Q: What does one-shot HSE06 on r²SCAN+rVV10 orbitals and geometries give for an unsupported 6-cation-layer (010) slab cleaved from ferroelectric o-Hf0.5Zr0.5O2 (Pca21) (polarization along c, alternating Hf and Zr planes, 1 O per 27 Å² cell on each surface replaced by 2 Cl each) (remark: not checked against measurements; the k-mesh can miss a band edge)?
A: The electron affinity E_vac − EC (bulk EC, avg. of both faces) is 3.84 eV.

Q: What does one-shot HSE06 on r²SCAN+rVV10 orbitals and geometries give for a T-phase (P42/nmc) HfO2 (001) film with 3 layers of metal ions and vacuum on both sides (orientation given in the axes of a 3.6 × 3.6 × 5.2 Å cell, both faces clean, constrained to its original symmetry) (remark: not checked against measurements; keeps its phase only while its symmetry is held; the k-mesh can miss a band edge)?
A: The electron affinity E_vac − EC (bulk EC, avg. of both faces) is 2.44 eV.

Task: estimate the r²SCAN+rVV10 result for a T-phase (P42/nmc) ZrO2 (100) film with 8 layers of metal ions and vacuum on both sides (indexed with a = 3.6 Å, b = 3.6 Å, c = 5.2 Å, coverage of 3 NH3 per 37 Å² on each surface) (remark: not checked against measurements; some molecules are loosely bound and turn easily; sensitive to the arrangement of H; the k-mesh can miss a band edge).
Answer: electron affinity E_vac − EC (bulk EC, avg. of both faces) 0.99 eV